{"formula": "SnGe", "sg": "R3m", "case": "+1% biaxial strain in the (0001) plane", "xc": "GFN1-xTB (tight binding)", "volume [Å³/atom]": 29.1}